DFT results

At the r²SCAN level, Cr3Si-type Ti3Pt (remark: without LO-TO splitting) shows a highest zone-center phonon frequency of 308 cm-1.

According to PBEsol, tetragonal Sn5S2Se3 (#139) (remark: without LO-TO splitting) has a highest zone-center phonon frequency of 181 cm-1.

At the CHGNet 0.3.0 (machine-learned potential) level, cubic CuPbBi (#216) (at 3 GPa) (remark: without LO-TO splitting) shows a highest zone-center phonon frequency of 108 cm-1.

According to HSE06, Ta3Cr (P4/mmm) (+1% biaxial strain in the (100) plane) (remark: without LO-TO splitting) has a highest zone-center phonon frequency of 271 cm-1.

At the HSE06 level, trigonal In3Bi2 (#164) (on the lattice of In3Sb2) (remark: without LO-TO splitting) shows a highest zone-center phonon frequency of 112 cm-1.

According to HSE06, tetragonal MoPt3Al2 (#123) (on the lattice of MoRh3Al2) (remark: without LO-TO splitting) has a highest zone-center phonon frequency of 385 cm-1.

At the PBEsol level, tetragonal CaTaNO2 (#99) (remark: without LO-TO splitting) shows a highest zone-center phonon frequency of 773 cm-1.

According to PBEsol, Pd3Si2 (R-3m) (+2.4% biaxial strain in the (0001) plane) (remark: without LO-TO splitting) has a highest zone-center phonon frequency of 377 cm-1.

At the r²SCAN level, tetragonal sodium bismuth sulfide (#141) (remark: without LO-TO splitting) shows a highest zone-center phonon frequency of 231 cm-1.

According to PBEsol, tetragonal MnOsAl (#129) (+2% uniaxial strain along [100], other dimensions held) (remark: without LO-TO splitting) has a highest zone-center phonon frequency of 372 cm-1.

At the r²SCAN level, orthorhombic Fe5Pt (#65) (remark: without LO-TO splitting) shows a highest zone-center phonon frequency of 297 cm-1.

At the EAM (force field) level, tetragonal TaPt6Al (#123) (remark: without LO-TO splitting) shows a highest zone-center phonon frequency of 261 cm-1.

According to PBEsol, tetragonal Ti3Zn2Sn (#123) (on the lattice of Ti3Zn2Ga) (remark: without LO-TO splitting) has a highest zone-center phonon frequency of 280 cm-1.

According to PBEsol, orthorhombic Ba2Zn4Al2SiGe (#38) (remark: without LO-TO splitting) has a highest zone-center phonon frequency of 337 cm-1.

At the r²SCAN level, rhombohedral NbB3 (#166) (on the lattice of MoB3) (remark: without LO-TO splitting) shows a highest zone-center phonon frequency of 902 cm-1.

At the PBEsol level, tetragonal Ir2InCd (#123) (remark: without LO-TO splitting) shows a highest zone-center phonon frequency of 197 cm-1.